{"formula": "Ti4GaC2Bi", "sg": "P-6m2", "xc": "r²SCAN", "mean Bader basin volume (Ti) [Å³]": 10.0, "mean Bader basin volume (Ga) [Å³]": 23.2, "mean Bader basin volume (C) [Å³]": 14.0, "mean Bader basin volume (Bi) [Å³]": 26.8}
{"formula": "Cu1 Mn1 Se5 Sn2", "sg": "Cmc21", "xc": "r²SCAN", "electrons per atom (filled shells, Cu 3d)": 9.6, "band centre from the Fermi level (filled shells, Cu 3d) [eV]": -2.35, "electrons per atom (filled shells, Mn 3d)": 5.3, "band centre from the Fermi level (filled shells, Mn 3d) [eV]": -3.38, "electrons per atom (filled shells, Sn 5s)": 1.7, "band centre from the Fermi level (filled shells, Sn 5s) [eV]": -6.25}
{"formula": "Li4CoAlO6", "sg": "C2", "xc": "r2SCAN+U", "mean electron mass [electron masses]": 8.80}
{"formula": "K1 Mg2 Rb1 Sb2", "sg": "P4mm", "xc": "HSE06", "computed least direct gap [eV]": 1.80, "computed band gap with spin-orbit coupling [eV]": 1.54, "computed least direct gap with spin-orbit coupling [eV]": 1.59}
{"formula": "Co1 Mn4 Ru1", "sg": "Cmmm", "xc": "r²SCAN", "permittivity at 633 nm (ε1)": 2.5, "permittivity at 633 nm (ε2)": 33}
{"formula": "Ruddlesden-Popper Sr2ZrO4", "sg": "I4/mmm", "xc": "r²SCAN", "field gradient Vzz (Sr) [×10²¹ V/m²]": -7.53, "field gradient's asymmetry (Sr)": 0.00, "quadrupole coupling size (Sr) [MHz]": 55.5, "highest NQR line (Sr) [MHz]": 9.26, "field gradient Vzz (Zr) [×10²¹ V/m²]": 1.17, "field gradient's asymmetry (Zr)": 0.00}
{"formula": "Fe1 Pd4 Zn3", "sg": "P4/mmm", "xc": "r²SCAN", "volume [Å³ per atom]": 13.9}
{"formula": "Tl3Sr2PaSe6", "sg": "C2/m", "xc": "r2SCAN+rVV10", "nearest neighbours (Pa–Se) [Å]": 2.78, "nearest neighbours (Sr–Se) [Å]": 3.08, "nearest neighbours (Tl–Se) [Å]": 3.23}
{"formula": "Cl6 Dy1 Na3", "sg": "P21/c", "xc": "r2SCAN+rVV10", "electrons per atom (filled shells, Dy 5d)": 1.7, "electrons per atom (filled shells, Cl 3p)": 5.6, "band centre from the valence band top (filled shells, Cl 3p) [eV]": -1.07}
{"formula": "Cs2Sc2NpTe6", "sg": "C2/m", "xc": "r2SCAN+rVV10", "mean Bader basin volume (Cs) [Å³]": 39.9, "mean Bader basin volume (Sc) [Å³]": 12.0, "mean Bader basin volume (Np) [Å³]": 22.0, "mean Bader basin volume (Te) [Å³]": 47.1}
{"formula": "Hf3 Ni1 P2", "sg": "Pnma", "xc": "r²SCAN", "states at the Fermi level per eV per atom of its element (Hf 5d)": 0.61, "states at the Fermi level per eV per atom of its element (Ni 3d)": 0.40, "states at the Fermi level per eV per atom of its element (P 3p)": 0.079}
{"formula": "Cr2 O9 P2 Zn1", "sg": "Pnma", "xc": "r2SCAN+U", "volume [Å³ per atom]": 11.1}
{"formula": "La4 Mn3 Ru1 Si4", "sg": "P-4m2", "xc": "r²SCAN", "energy of formation [eV per atom]": -0.64}
{"formula": "Ge3 In2 Sr2", "sg": "C2/m", "xc": "r²SCAN", "volume [Å³ per atom]": 27.6}
{"formula": "Sc3PdCu8", "sg": "P3m1", "xc": "r²SCAN", "states at the Fermi level per eV per atom of its element (Sc 3d)": 1.12, "states at the Fermi level per eV per atom of its element (Pd 4d)": 0.13, "states at the Fermi level per eV per atom of its element (Cu 3d)": 0.13}
{"formula": "Hf1 In2 Nb1", "sg": "P4/mmm", "xc": "r²SCAN", "elastic constant (C11) [GPa]": 158, "elastic constant (C12) [GPa]": 123, "elastic constant (C13) [GPa]": 89.0, "elastic constant (C33) [GPa]": 175, "elastic constant (C44) [GPa]": 84.2, "elastic constant (C66) [GPa]": 98.1}
{"formula": "WRhB", "sg": "Cmcm", "xc": "r²SCAN", "permittivity at 633 nm (ε1)": -5.8, "permittivity at 633 nm (ε2)": 30}
{"formula": "Ir5 Ru1 Zr6", "sg": "P2/m", "xc": "r²SCAN", "states at the Fermi level [per eV per atom]": 0.63}
{"formula": "Bi4 Co1 Fe3 O12", "sg": "P1", "xc": "r2SCAN+U", "mean Bader charge (Bi) [e]": 1.94, "mean Bader charge (Co) [e]": 1.65, "mean Bader charge (Fe) [e]": 1.86, "mean Bader charge (O) [e]": -1.25}
{"formula": "PbCH5SBr3", "sg": "Pm", "xc": "r²SCAN", "electron density of states mass [m_e]": 0.59, "effective density of conduction states at 300 K [per cm³]": 1.1e+19, "distance to the next conduction band [eV]": 0.01, "hole mass [m_e]": 0.24, "hole density of states mass [m_e]": 0.23, "effective density of valence states at 300 K [per cm³]": 2.9e+18}
{"formula": "Cs2H3AsSeO8", "sg": "P-1", "xc": "r²SCAN", "volume [Å³ per atom]": 17.0}
{"formula": "Ga1 Ni1 Sc1", "sg": "C2/m", "xc": "r²SCAN", "interband ε2 (3 eV)": 11, "interband ε2 (5 eV)": 9.0}
{"formula": "Mn2 Ti3 Zr1", "sg": "P4/mmm", "xc": "r²SCAN", "energy of formation [eV per atom]": -0.03}
{"formula": "Ba2MnO3", "sg": "C2/c", "xc": "r2SCAN+U", "elastic constant (C11) [GPa]": 87.5, "elastic constant (C12) [GPa]": 50.0, "elastic constant (C13) [GPa]": 51.0, "elastic constant (C22) [GPa]": 152, "elastic constant (C23) [GPa]": 62.3, "elastic constant (C33) [GPa]": 144}
{"formula": "TiO(SO4)·H2O", "sg": "P212121", "xc": "r²SCAN", "field gradient Vzz (Ti) [×10²¹ V/m²]": 4.34, "field gradient's asymmetry (Ti)": 0.60, "quadrupole coupling size (Ti) [MHz]": 25.9, "highest NQR line (Ti) [MHz]": 5.34, "field gradient Vzz (S) [×10²¹ V/m²]": -2.60, "field gradient's asymmetry (S)": 0.52}
{"formula": "fergusonite CeNbO4", "xc": "r2SCAN+U", "magnetisation [T]": 0.14}
{"formula": "Ag1 F4 Ni1", "sg": "P21/c", "xc": "r2SCAN+U", "energy above hull [meV/atom]": 23, "density [g/cm³]": 5.35}
{"formula": "Pd9 Y1 Zr2", "sg": "P4/mmm", "xc": "r²SCAN", "permittivity at 633 nm (ε1)": 32, "permittivity at 633 nm (ε2)": 35}
{"formula": "Br5 K2 Mg1 Na1", "sg": "Cmc21", "xc": "r2SCAN+rVV10", "mean electron mass [electron masses]": 0.36}
{"formula": "As4 Cr3 Mn1", "sg": "P2/m", "xc": "r²SCAN", "resistivity times mean free path along worst axis [×10⁻¹⁶ Ω m²]": 31.4, "spin polarisation of current [%]": 77}
{"formula": "Al3 Cu1 Li4 O8", "sg": "R-3m", "xc": "HSE06", "computed band gap [eV]": 2.66}
{"formula": "Au2 Mg3 Sc2 Zn1", "sg": "P-4m2", "xc": "r²SCAN", "shear modulus [GPa]": 38.4, "Young's modulus [GPa]": 99.4, "Poisson ratio": 0.29, "density [g/cm³]": 6.95, "hydrostatic bulk modulus [GPa]": 80.3, "universal anisotropy index": 2.3}